Simulation summary

With r2SCAN ΔSCF on r2SCAN+rVV10 geometries, we obtain for a Cl atom (bonded to Ta; Cl-Ta 2.25 Å) of intact adsorbed TaCl5 on α-cristobalite SiO₂(101) with 4.9 Q³ silanols/nm² (coverage 0.61 per nm²) (remark: not checked against measurements) a core-level Cl 2p3/2 binding-energy shift (relative to Cl bonded to Ta in gaseous TaCl5, a mean over 5 such atoms) of -0.64 eV, an initial-state part of the Cl 2p3/2 shift (relative to Cl bonded to Ta in gaseous TaCl5, a mean over 5 such atoms) of 0.01 eV and a final-state (screening) part of the Cl 2p3/2 shift (relative to Cl bonded to Ta in gaseous TaCl5, a mean over 5 such atoms) of -0.65 eV. Calculations on a Cl atom (bonded to Zr, and to 2 Hf of the surface) of intact adsorbed ZrCl4 on pristine monoclinic HfO₂(001) (coverage 0.95 per nm²) with r2SCAN ΔSCF on r2SCAN+rVV10 geometries (remark: not checked against measurements; the surface is metastable, as it has a lower form; partly dissociated, with a bond stretched by over 18%; a bond of the surface opens) yield a core-level Cl 2p3/2 binding-energy shift (relative to Cl bonded to Zr in gaseous ZrCl4) of -0.97 eV, an initial-state part of the Cl 2p3/2 shift (relative to Cl bonded to Zr in gaseous ZrCl4) of 0.32 eV and a final-state (screening) part of the Cl 2p3/2 shift (relative to Cl bonded to Zr in gaseous ZrCl4) of -1.29 eV.